Simulation summary

At the DFT-r2SCAN level, triclinic CoTcSi14N32 [No. 2] (remark: the magnetic order is undecided) shows a magnetic moment of 0.04 μ_B/atom.
According to DFT-r2SCAN, Ir19Al17Si25 [I-4m2] has a magnetic moment of 0.00 μ_B/atom.